First-principles data

DFT-r2SCAN run on near-interface Si dangling bond with two C and one N back-bonds at nitrided SiO2 on 4H-SiC(11-20), 0.6 Å into the 4H-SiC from interface 2, total charge -1, reaction: Si-H → bare Si + H in a nearby bond (remark: one path at one site in one model; the bonds that change differ from those named; the same calculation in HSE06 missed its lab check) finished: energy of the transition state relative to the neutral passivated site alone and an electron at the conduction edge of 4H-SiC = 3.09 eV, energy of the final state relative to the neutral passivated site alone and an electron at the conduction edge of 4H-SiC = 2.87 eV